Simulation summary

Q: What does PBEsol ΔSCF on r2SCAN+rVV10 geometries give for a C atom (in a molecule with no bond to the surface; bonded to 3 H and N; one of 2 alike) of intact adsorbed Me2NNH2 on α-cristobalite SiO2(101) with 4.9 Q³ silanols/nm² (coverage 0.61 × 10¹⁴ cm⁻²) (remark: its lab check passed, but had no case like this)?
A: The BE(C 1s) relative to E_vac of the surface prior to adsorption (single-line experimental calibration) is 291.90 eV.

Task: estimate the r2SCAN ΔSCF on r2SCAN+rVV10 geometries result for a C atom (bonded to 3 H and O) of intact adsorbed SiMe3(OMe) on clean monoclinic HfO2(-111) slab (coverage 0.76 × 10¹⁴ cm⁻²) (remark: its lab check passed, but had no case like this).
Answer: BE(C 1s) relative to E_vac of the surface prior to adsorption (single-line experimental calibration) 292.02 eV

Q: What does HSE06 ΔSCF on r2SCAN+rVV10 geometries give for a C atom (in C9H24HfN3; bonded to 2 H, N and C; one of 3 alike) of the adsorbed product of the step O-H* + Hf(NEtMe)4 → O-Hf(NEtMe)3* + HNEtMe on chlorinated α-Al2O3(0001), with 5.1 terminal Cl and 5.1 bridging OH per nm² (coverage 0.73 per nm²) (remark: its lab check passed, but had no case like this; the product may have lower forms)?
A: The BE(C 1s) relative to E_vac of the surface prior to adsorption (single-line experimental calibration) is 292.33 eV.

Task: estimate the r2SCAN ΔSCF on r2SCAN+rVV10 geometries result for a C atom (in C6H17HfN3; bonded to 2 H and N, and to N of the surface) of reacted Hf(NMe2)4 (split into C6H17HfN3 (on N and Si), H (on N) and C2H6N (on Si)) on bare β-Si3N4(10-10) (coverage 0.76 per nm²) (remark: its lab check passed, but had no case like this; other products may be lower).
Answer: BE(C 1s) relative to E_vac of the surface prior to adsorption (single-line experimental calibration) 292.34 eV